Formula & System & Functional & Remark & Ru 3d5/2 binding energy shift relative to the substrate peak [eV] \\
\hline
clean RuAl(110) slab & surface Ru atom (bonded to H, 6 Al and 4 Ru, and to C of the adsorbate; level with the adsorbate-free surface's top heavy atom) beside reacted SiMe3(NHSiMe3) (split into C5H16NSi2 (on Ru) and CH3 (on Ru)), coverage 1.00 per nm² & PBEsol ΔSCF on r2SCAN+rVV10 geometries & its lab check passed, but had no case like this; other products may be lower & 0.13 \\